bare Si(100) p(2×2) surface with tilted dimers, Hf atom (bonded to 4 Cl, and to 2 Si of the surface) of intact adsorbed HfCl4, coverage 0.85 per nm² by r²SCAN on r²SCAN+rVV10 geometries (remark: at best metastable, as a reacted form is lower; less sure, as electrons probably drifted into a level that the hole pulls down) -> QTAIM charge of Hf in the presence of the core hole, including the hole's charge 2.00 e, number of electrons gained by the adsorbate on core-hole formation from Bader analysis, which overestimates the charge transfer 0.71